Simulation summary

* RuCo6 (R-3): DFT (PBEsol) theoretical band gap 0.0 eV
* MnFe2CoNi2 (#99): HSEsol theoretical band gap 0.0 eV
* KAgC2 (P4/mmm), (110) surface, 14.9 Å film: HSE06 hybrid DFT theoretical band gap 3.4 eV
* YNiCuSi2 (I-4m2), (100) surface, 11.8 Å film: HSE03 theoretical band gap 0.0 eV
* Sn2Si5 (1 0 0) (#12), 16.4 Å film, hydrogen-capped: HSE06 hybrid DFT theoretical band gap 0.9 eV
* Ba4Pd8As4BiSb3 (Amm2): r2SCAN meta-GGA theoretical band gap 0.0 eV
* Rh2Ga2Ge (10-10) (#164), 14.3 Å film: DFT (PBEsol) theoretical band gap 0.0 eV
* TiV3O8 (C222): AM05 theoretical band gap 0.0 eV
* Cu2HgGeS2Te2 (1 1 0) (#42), 8.7 Å film: DFT-LDA (remark: doubtful: the gap is so narrow that the bands may be crossed or inverted) theoretical band gap 0.1 eV
* ordered GeS0.375Se0.375Te0.25 (#8), two-dimensional crystal, 1 layer: HISS theoretical band gap 1.7 eV
* In2AlAs3 (1 1 0) (#20), 11.3 Å film: HSE06 hybrid DFT theoretical band gap 1.4 eV
* Mn2Fe4CoNiPd4 (#25): HSE06 hybrid DFT theoretical band gap 0.0 eV
* VSe2 (vanadium diselenide) (#63): r2SCAN+D3(BJ) theoretical band gap 0.2 eV
* Mn2ZrGe2, slab cut parallel to the (100) plane, about 8 Å thick (on the ordered crystal's own axes), with Ni for the outermost Mn: PBEsol+DMFT theoretical band gap 0.0 eV
* MnFe2Ga (1 1 0) (#225), 4.0 Å film: r2SCAN meta-GGA (remark: not the ground state) theoretical band gap 0.0 eV
* Ca2Pt2Ge (#43): r2SCAN meta-GGA theoretical band gap 0.0 eV